First-principles data

1. orthorhombic NbW₂C (Cmcm, no. 63): PBEsol bulk modulus B0 308 GPa
2. tetragonal Mg₂Y (I4/mmm, no. 139): PBEsol bulk modulus B0 41 GPa
3. orthorhombic Al₂B₃P₅ (Imm2, no. 44): PBEsol bulk modulus B0 120 GPa
4. rhombohedral Cu₃NbSe₃Te (R3m, no. 160): PET-OMAD-S+D3(BJ) (machine-learned potential) bulk modulus B0 44 GPa
5. trigonal MgHg₂STe₂ (P3m1, no. 156): PET-OMat-S (machine-learned potential) bulk modulus B0 37 GPa
6. orthorhombic MgP₂ (Pna2₁, no. 33): r2SCAN bulk modulus B0 60 GPa
7. cubic Sr₃CaSO₃ (Pm3̄m, no. 221): MACE-MPA-0 (machine-learned potential) bulk modulus B0 67 GPa
8. SrCuP (P-6m2): PET-OMAD-S (machine-learned potential) bulk modulus B0 68 GPa
9. monoclinic Zr₂Co₂NiPd (C2/m, no. 12): SevenNet-0 (machine-learned potential) bulk modulus B0 173 GPa
10. trigonal Al₄SeS₃Cl₄ (P3m1, no. 156): PET-OMAD-S+D3(BJ) (machine-learned potential) bulk modulus B0 29 GPa
11. monoclinic ordered Ga₀.₅Al₀.₅BN₂ (Cm, no. 8): SevenNet-l3i5 (machine-learned potential) bulk modulus B0 252 GPa
12. tetragonal LiCuAl₂Se₄ (I4̄2m, no. 121): PET-OMat-S (machine-learned potential) bulk modulus B0 51 GPa
13. orthorhombic HfZr₂Nb₆Mo₃ (Cmmm, no. 65): MACE-MPA-0 (machine-learned potential) bulk modulus B0 165 GPa
14. monoclinic MgZnCd₅Te₇ (Cm, no. 8): PBEsol bulk modulus B0 41 GPa
15. orthorhombic ZrPb₂ (Cmcm, no. 63): HSE06 bulk modulus B0 80 GPa
16. ZnInAsSe (R3m): PET-OMat-S (machine-learned potential) bulk modulus B0 50 GPa
17. tetragonal CaY₂InS (P4/mmm, no. 123): HSE06 bulk modulus B0 58 GPa
18. monoclinic CuCoS₂ (P2₁/m, no. 11): PET-OMat-S (machine-learned potential) bulk modulus B0 97 GPa
19. monoclinic Zr₅V (C2/m, no. 12): PBEsol bulk modulus B0 100 GPa
20. triclinic ordered Sr₂Mg₀.₅Zn₀.₅AlIn₂ (P1, no. 1): PET-OMat-S (machine-learned potential) bulk modulus B0 34 GPa
21. tetragonal Hf₃Ru₂Pd (P4/mmm, no. 123): MACE-MPA-0 (machine-learned potential) bulk modulus B0 160 GPa
22. orthorhombic ZrNb₂C₂ (Immm, no. 71): PET-MAD-S 1.6 (machine-learned potential) bulk modulus B0 187 GPa
23. hexagonal LaYPd₄Al₂ (P6̄m2, no. 187): PBEsol bulk modulus B0 104 GPa
24. monoclinic NbWTe₄ (Cm, no. 8): rVV10 bulk modulus B0 47 GPa
25. orthorhombic ordered W₀.₅Mo₀.₅Ru (Pmmm, no. 47): PET-OMAD-S (machine-learned potential) bulk modulus B0 302 GPa
26. monoclinic ordered SrSn₂Sb₁.₅As₀.₅ (Cm, no. 8): PBEsol bulk modulus B0 42 GPa
27. cubic Ti₃SnC (Pm3̄m, no. 221): LDA bulk modulus B0 171 GPa
28. AcZn2PN4 (I-42m): PBEsol bulk modulus B0 161 GPa
29. trigonal SrMgCdH₆ (P312, no. 149): PET-OMat-S+D3(BJ) (machine-learned potential) bulk modulus B0 38 GPa
30. tetragonal ZrPdAg (I4mm, no. 107): PET-OMAD-S (machine-learned potential) bulk modulus B0 137 GPa
31. V3Mo (Fm-3m): PBEsol bulk modulus B0 218 GPa
32. Mo3In (Pm-3n): r2SCAN bulk modulus B0 223 GPa